Simulation summary

crystal & symmetry & case & functional & remark & result \\
\hline
(010) In₃GaN₂As₂ surface & Cm, no. 8 & film thickness 5.7 Å & HISS & - & ionization potential 5.8 eV \\
TaSnS2Se2 & P-3m1 & Sb substituting for S, 1 in 8 & HSE06+D3(BJ) & - & density of states within about 0.4 eV of the Fermi level 0.271 states/eV per atom \\
(110) TiRu₂Ni₃Al₄ surface & P4mm, no. 99 & film thickness 8.4 Å & HSE06 & doubtful & density of states within about 0.2 eV of the Fermi level 0.308 states/eV per atom \\
(001) SrCuBiS₃ surface & P2₁/m, no. 11 & film thickness 8.4 Å & r2SCAN & - & surface energy 0.3 J/m² \\
Y₂Sc₅InN₈ & C2/m, no. 12 & lutetium substituting for yttrium, 1 of 6 replaced & HSE06 & - & calculated widest gap near the Fermi level 1.359 eV; calculated gap between filled and empty levels 1.359 eV \\
Nb₅Al₃ & I4/mcm, no. 140 & - & PET-OMAD-S (machine-learned potential) & - & volume 17 Å³ per atom \\
(112̄0) CsKZn₂As₂ surface & P3̄m1, no. 164 & film thickness 6.3 Å & HSE12 & - & calculated smallest direct gap 1.780 eV \\
Pb₈Se₃Te₅ & P2/m, no. 10 & - & r2SCAN & - & lattice constant a 9.042 Å; lattice constant b 6.436 Å; lattice constant c 10.10 Å; density 8.001 g/cm³; mean distance to the nearest neighbour 3.143 Å; β of the conventional cell 116.6 ° \\
double perovskite NaLa₂RuO₆ & - & calcium substituting for sodium, 1 of 4 replaced & AM05 & not the ground state; doubtful: it includes the strain energy of another functional's geometry & substitution energy -2.6 eV \\
Ti₄SnSiN₂ & P6̄m2, no. 187 & neutral antisite tin on the titanium sublattice (site 2 of 2), 32-site supercell & r2SCAN & - & density of states within about 0.4 eV of the Fermi level 0.547 states/eV per atom \\
(112̄0) Mg₅Zn surface & P6̄m2, no. 187 & film thickness 9.4 Å & LDA & - & calculated band gap 0.0 eV \\
MgGa₃ & I4/mmm, no. 139 & neutral missing gallium atom (site 1 of 2), Mg-rich limit, 36-atom supercell & r2SCAN+SOC & doubtful: it includes the strain energy of another functional's geometry & defect formation energy 0.1 eV \\
2H-BaNiO₃ & P6₃/mmc, no. 194 & aluminum substituting for nickel, 1 of 6 replaced & PBEsol & doubtful: the moment doesn't fit the electron count, so bands are partly filled on this k-mesh & net spin moment of the cell 0.828 μB; largest spin moment on one atom 0.078 μB \\
La3Cu4P4 & Immm & - & HSE06 & - & density of states within about 0.4 eV of the Fermi level 0.295 states/eV per atom \\
Ba₂WO₃F₄ & Cc, no. 9 & phosphorus substituting for oxygen (site 2 of 3), 1 of 12 replaced & r2SCAN+D3(BJ)-ATM & doubtful & calculated widest gap near the Fermi level 1.370 eV \\
Sc8As3Te4S & R-3m & - & r2SCAN & - & lattice constant a 7.910 Å; lattice constant c 19.98 Å \\